First-principles data

DFT-r2SCAN gives Mn_Mo substitution at the coincidence-site-lattice interface between tetragonal MoSi2(110) and β-Si3N4(0001) (one solute atom per 0.53 nm², matched at 3:1 surface cells, rotated by 29.9°, Si3N4 strained by 3.1% and 2.8%) (remark: not checked against measurements; an idealized interface, with no sites tried inside the Si3N4) a solute segregation energy to the energetically preferred site from a substitutional site in bulk MoSi2 (negative if bound) of -1.84 eV.
RPBE predicts that As substituting for Si at the coincidence interface of tetragonal MoSi2(110) with O-terminated α-quartz SiO2(0001) (one solute atom per 1.59 nm², matched at 9:7 surface cells, rotated by 19°, SiO2 strained by 4.4% and 4%) (remark: not checked against measurements; an idealized interface, with no sites tried inside the SiO2; the partner has distorted) has a solute segregation energy to the energetically preferred site from a substitutional site in bulk MoSi2 (negative if bound) of -1.00 eV.
DFT-r2SCAN gives substitutional Ta on the Si sublattice at the (211) twin boundary in C11b MoSi2 (substituting on the most open Si site, one solute atom per 0.85 nm²) (remark: not checked against measurements) a segregation energy relative to a substitutional site in bulk MoSi2 (negative = favorable segregation) of -2.73 eV.